Simulation summary

With DFT-LDA, we obtain for MgPbAsP (I212121) a mean electron effective mass of 0.04 electron masses.

With OFR2, we obtain for CuAgBi₂O₄ (C2/m, monoclinic) a mean electron effective mass of 0.35 electron masses.

Calculations on MgCdZn₂Se₄ (I4̄2m, tetragonal) with GGA-PBEsol yield a mean electron effective mass of 0.10 electron masses.

Calculations on Mg₃HfTi₂N₆ (C2/m, monoclinic) with GGA-PBEsol (remark: doubtful) yield a mean electron effective mass of 0.39 electron masses.

Calculations on SrPbSb2O4Cl2 (Amm2) with r²SCAN+rVV10 yield a mean electron effective mass of 0.60 electron masses.

With AM05, we obtain for AgGaC4P2N2 (Cmm2) a mean electron effective mass of 1.68 electron masses.

With GGA-PBEsol, we obtain for KBaGaO₃ (C2/m, monoclinic) a mean electron effective mass of 0.49 electron masses.

Calculations on CsH₂I (Pmmn, orthorhombic) with GGA-PBEsol yield a mean electron effective mass of 1.12 electron masses.

Calculations on CsCd₄P₃ (P4/mmm, tetragonal) with GGA-PBEsol yield a mean electron effective mass of 0.25 electron masses.

Calculations on Ti₂Si₅C₇ (R3m, rhombohedral) with GGA-PBEsol yield a mean electron effective mass of 0.52 electron masses.

With PBEsol+D3(BJ), we obtain for Be₄CdZn₃Se₈ (P3m1, trigonal) a mean electron effective mass of 0.15 electron masses.

Calculations on BaHfAs2O8 (C2/m) with r²SCAN (remark: doubtful) yield a mean electron effective mass of 0.50 electron masses.

With r²SCAN, we obtain for Hg₂SiGeP₄ (I4̄, tetragonal) a mean electron effective mass of 0.09 electron masses.

Calculations on Be₄Se₃O (P4̄3m, cubic) with r²SCAN yield a mean electron effective mass of 0.39 electron masses.

Calculations on AlIn3S4Se2 (Cm) with GGA-PBEsol yield a mean electron effective mass of 0.26 electron masses.

With AM05, we obtain for CsRbIn₂I₆ (Cm, monoclinic) (remark: doubtful) a mean electron effective mass of 1.25 electron masses.